Calculated properties

Task: estimate the DFT (r2SCAN) result for BiTiSbO6 (space group P-31c).
Answer: electronic contribution to the dielectric constant 5.42, lowest optical phonon frequency 35 cm^-1 and ω_max(Γ) with LO–TO splitting 705 cm^-1